crystal  system  functional  result
gaseous AlBr3(C2H4)  name: tribromo(ethylene)aluminium  ωB97M-V//ωB97X-D3(BJ)  Br 4p share of the orbital emptied by vertical ionization 100 %; root-mean-square radius of the orbital emptied by vertical ionization 2.5 Å
gaseous GaF2Br  name: bromodifluorogallium  ωB97M-V//ωB97X-D3(BJ)  Br 4p share of the orbital emptied by vertical ionization 95 %; root-mean-square radius of the orbital emptied by vertical ionization 1.3 Å
gaseous GaFBr2  name: dibromofluorogallium  ωB97M-V//ωB97X-D3(BJ)  Br 4p share of the orbital emptied by vertical ionization 99 %; root-mean-square radius of the orbital emptied by vertical ionization 2.3 Å
gaseous Si2Br6  name: hexabromodisilane  ωB97M-V//ωB97X-D3(BJ)  Br 4p share of the orbital emptied by vertical ionization 74 %; Si 3p share of the orbital emptied by vertical ionization 16 %; Si 3s share of the orbital emptied by vertical ionization 6 %; share of the orbital emptied by vertical ionization that lies outside the free atoms' occupied shells 5 %; root-mean-square radius of the orbital emptied by vertical ionization 2.6 Å